{"compound": "Ba₂O₅Y₂", "space_group": "C2/m, No. 12", "system": "under uniaxial strain of -1.5% in the [100] direction", "method": "r2SCAN meta-GGA", "longest Ba bond length in the first coordination shell [angstrom]": 2.958, "mean lateral strain ε_lat [%]": 0.448}
{"compound": "HgSb2Se2Cl2", "space_group": "C2/m", "system": "+2.4% biaxial strain in the (001) plane", "method": "r2SCAN meta-GGA", "remark": "doubtful", "average ε_∞": 7.758, "direction-averaged n(0)": 2.785}
{"compound": "CaAgSeI", "space_group": "R-3m", "method": "DSH", "theoretical minimum direct energy gap [eV]": 3.442}
{"compound": "In2Ga2N3Sb", "space_group": "Pm", "method": "SOGGA11", "DOS near E_F (about ±0.4 eV) [states/eV per atom]": 0.168}
{"compound": "AgLaOSe", "space_group": "P4/nmm, No. 129", "method": "r²SCAN+D3(BJ)", "ΔH_f [eV atom⁻¹]": -2.24}
{"compound": "Al₂As₃In₃Sb₂", "space_group": "R3m, No. 160", "system": "(101̄0) in-plane biaxial strain of +3%", "method": "GGA-PBEsol", "frequency of the lowest Γ-point optical mode (negative values denote imaginary frequencies) [cm-1]": 28.95}
{"compound": "Al₃AsInP₃", "space_group": "R3m, No. 160", "method": "SCAN0", "theoretical minimum direct energy gap [eV]": 3.627}
{"compound": "ScGaAl2N4", "space_group": "Pm", "system": "at 16 GPa", "method": "HSE06 hybrid DFT", "theoretical bandgap energy [eV]": 4.75}
{"compound": "Bi₂HfS₂Zr", "space_group": "Imm2, No. 44", "method": "GGA-PBEsol", "remark": "without LO-TO splitting", "highest phonon wavenumber at q = 0 (without LO–TO splitting) [cm-1]": 295}
{"compound": "InGa3As2Sb2", "space_group": "Amm2", "method": "HSE06 hybrid DFT", "V/N [A^3/atom]": 27.2}
{"compound": "Cu₂CoSnSe₄ (copper cobalt tin selenide)", "space_group": "I4̄2m, No. 121", "method": "r2SCAN meta-GGA", "largest on-site spin moment [μ_B]": 2.109}
{"compound": "Bi₂O₂Se (bismuth oxyselenide)", "space_group": "I4/mmm, No. 139", "method": "HSE06 hybrid DFT", "remark": "without LO-TO splitting", "highest phonon wavenumber at q = 0 (without LO–TO splitting) [cm-1]": 438}